Computed values

Crystal & Space group & Case & Functional & Result \\
\hline
Al4AsGaSb4 & R3m, no. 160 & (11-20)-oriented surface, 8.6 Å film & PBEsol+D3(BJ) & E_vac − E_CBM 3.98 eV \\
Mn2Fe2Co & R-3m & - & MEAM (force field) & mean atomic volume 11.9 Å3/atom \\